Calculations on NaIBr2 [P63/mmc] with HSE06 yield a calculated band-gap energy of 2.35 eV.

Calculations on monoclinic ordered Mg$_{0.25}$Zn$_{0.75}$Se$_{0.5}$Te$_{0.25}$S$_{0.25}$ [Cm] with r2SCAN-L yield a CBM effective mass of 0.17 m0.

With PBEsol, we obtain for Ir$_\text{Ti}$ in ilmenite-type TiZnO$_{3}$ (12.5% Ir substitution) a total spin moment m$_{s}$ of the cell of 1 Bohr magnetons and a largest on-site spin moment of 0.458 Bohr magnetons.

Calculations on monoclinic SnPb$_{4}$Se$_{2}$Te$_{3}$ [Cm] with HSE06 yield a shortest interatomic distance d$_{min}$ of 2.940 Å.

Calculations on neutral v$_\text{Cu}$ (next to 8 Cu and 4 Ni) in tetragonal Cu$_{2}$Ni$_{3}$Co$_{2}$ [I4mm] (35 atoms per supercell) with r2SCAN yield a near-Fermi-level density of states (DOS, window half-width ≈ 0.4 eV) of 0.815 states/eV per atom, a spin polarization P close to the Fermi level of -64.05 %, a total spin moment m$_{s}$ of the cell of 28.38 Bohr magnetons and a largest on-site spin moment of 1.982 Bohr magnetons.

With HSE06, we obtain for Mn$_\text{W}$ in monoclinic WCaO$_{4}$ [C2/c] (site fraction 1/4) a calculated electronic gap between occupied and empty levels of 2.198 eV, a total spin moment m$_{s}$ of the cell of 1 Bohr magnetons and a largest on-site spin moment of 0.966 Bohr magnetons.

With r2SCAN, we obtain for the (100) surface of Ti5In2Sn [I4/mmm] (10.3 Å film) a surface energy per unit area of 1.53 J/m^2.

Calculations on a neutral Cu vacancy in Pt2CuAl [I4/mmm] (32-atom cell) with HSE06 yield a near-Fermi-level density of states (DOS, window half-width ≈ 0.4 eV) of 0.220 states/eV per atom.

Calculations on the (100) surface plane of tetragonal CoLaPO [P4/nmm] (d$_{slab}$ = 9.7 Å) with PBEsol yield a WF of 3.67 eV.

With r2SCAN, we obtain for orthorhombic Co$_{5}$Mn$_{6}$Ge [Cmmm] a magnetization M of 2.12 μB/atom.

With HSE06, we obtain for neutral H$_\text{i}$ in tetragonal InPd$_{4}$La$_{2}$Si$_{3}$ [P-4m2] (30 atoms per supercell) a near-Fermi-level density of states (DOS, window half-width ≈ 0.4 eV) of 0.420 states/eV per atom.

Calculations on In$_\text{Al}$ in tetragonal AlAg$_{3}$La [I4mm] (site fraction 1/5) with HSE06 yield an energy of substitution of 0.11 eV.